DFT results

compound	space group	case	theory	remark	on-site force constant of Fe along the softest direction [eV/Å²]	on-site force constant of Fe along the intermediate principal axis [eV/Å²]	Fe self-force constant along the stiffest principal axis [eV/Å²]
4H-SiC	P63mc	Fe on C's site, 4H polytype, quasi-cubic (k) C site, charge +2, 2 unpaired electrons, Fe relaxed off the site	HSE06 hybrid DFT	from a small supercell, whose images affect the defect strongly	6.5	19.2	19.4
rhombohedral ZnInGaO4	No. 160	iron-for-gallium substitution, ordered approximant, q = +1 defect with 4 unpaired e⁻	DFT (PBEsol)	-	19.9	19.9	25.1